[PBEsol] La2FeCoO6 (space group P-1), +1.5% [100] uniaxial strain: longest O–neighbour distance in the first coordination sphere = 1.978 Å, mean ε_trans = -0.429 %
[PBEsol] Pb2HfSnO6 (space group Pmm2): longest O–neighbour distance in the first coordination sphere = 2.167 Å
[PBE] MgZn2O3 (space group Imm2): longest O–neighbour distance in the first coordination sphere = 2.010 Å
[PBEsol] Na2GeO3 (space group Cmc21), +0.75% biaxial strain in the (001) plane: longest O–neighbour distance in the first coordination sphere = 1.836 Å, (001) out-of-plane strain = -0.630 %
[PBEsol] α-NaVO3 (space group C2/c), +0.5% biaxial strain in the (100) plane: longest O–neighbour distance in the first coordination sphere = 1.802 Å, (100) out-of-plane strain = -0.493 %
[PBE] ordered Hf0.25Zr0.75O2 (space group Amm2), external pressure of 5 GPa: longest O–neighbour distance in the first coordination sphere = 2.080 Å, ΔV/V0 = -2.805 %
[PBEsol] Ca2RuO4 (space group Cmce), -0.75% [010] uniaxial strain: longest O–neighbour distance in the first coordination sphere = 2.252 Å, mean ε_trans = 0.275 %
[PBE+D3(BJ)] Zn2SO4 (space group P2/c), +0.75% biaxial strain in the (001) plane: longest O–neighbour distance in the first coordination sphere = 1.510 Å, (001) out-of-plane strain = -0.715 %
[LDA] theta-Al2O3, -1.6% [010] uniaxial strain: longest O–neighbour distance in the first coordination sphere = 1.965 Å, mean ε_trans = 0.366 %
[PBEsol] ordered Sr0.5Ca0.5RuO3 (space group Imm2), +1% [100] uniaxial strain: longest O–neighbour distance in the first coordination sphere = 1.992 Å, mean ε_trans = -0.298 %
[r²SCAN] In3Cu5O4 (space group C2), -2% (001) biaxial strain: longest O–neighbour distance in the first coordination sphere = 1.888 Å, (001) out-of-plane strain = 2.927 %
[PBEsol] ordered PbZr0.5Ti0.5O3 (space group Pmm2), +1% (100) biaxial strain: longest O–neighbour distance in the first coordination sphere = 2.120 Å, (100) out-of-plane strain = -0.761 %